{"compound": "cubic Na2PtI6 (sodium platinum iodide)", "space_group": "#225", "method": "rSCAN", "remark": "doubtful", "direction-averaged hole mass mh (harmonic mean) [mₑ]": 0.829}
{"compound": "monoclinic Si2CO6", "space_group": "#5", "system": "(001) plane strained biaxially by -1.5%", "method": "GLLB-SC", "direction-averaged hole mass mh (harmonic mean) [mₑ]": 3.776}